Calculated properties

* CuPt-ordered Ga₂PAs (R3m): GFN1-xTB (tight binding) lowest optical phonon at the zone centre (negative if imaginary) 58.97 cm⁻¹
* NaYF₄ (sodium yttrium tetrafluoride) (R3̄m), under uniaxial strain of +1% in the [0001] direction: PET-MAD-S 1.6 (machine-learned potential) lowest optical phonon at the zone centre (negative if imaginary) 111.6 cm⁻¹
* Ba₂ZrTiO₆ (Fm3̄m): PBE lowest optical phonon at the zone centre (negative if imaginary) 70.76 cm⁻¹, mean electronic relative permittivity 5.656
* MnVO₄ (Cmmm): SevenNet-0 (machine-learned potential) lowest optical phonon at the zone centre (negative if imaginary) -200.3 cm⁻¹
* defect chalcopyrite mercury gallium sulfide: PBEsol lowest optical phonon at the zone centre (negative if imaginary) 59.32 cm⁻¹, mean electronic relative permittivity 6.908, long-wavelength refractive index (mean over directions) 2.628; vs measured: refractive index = 2.589 (at 632.8 nm, in the basal plane, 298 K)
* YSc2AlN4 (P4/mmm): PBE lowest optical phonon at the zone centre (negative if imaginary) -212.8 cm⁻¹
* CdCl2-type NiCl2 (R-3m), -2% biaxial strain in the (0001) plane: LDA lowest optical phonon at the zone centre (negative if imaginary) 186.9 cm⁻¹
* In2SeS, sheet: PBEsol lowest optical phonon at the zone centre (negative if imaginary) 39.53 cm⁻¹
* SrCeH₆ (R3̄m): MACE-MPA-0 (machine-learned potential) lowest optical phonon at the zone centre (negative if imaginary) 102.9 cm⁻¹
* perovskite caesium calcium fluoride: PBEsol lowest optical phonon at the zone centre (negative if imaginary) 85.88 cm⁻¹
* RbVCl3 (P63/mmc), +2.25% biaxial strain in the (0001) plane: MACE-MPA-0 (machine-learned potential) lowest optical phonon at the zone centre (negative if imaginary) 21.73 cm⁻¹
* MnCuP (P-62m): MACE-MPA-0 (machine-learned potential) lowest optical phonon at the zone centre (negative if imaginary) 82.71 cm⁻¹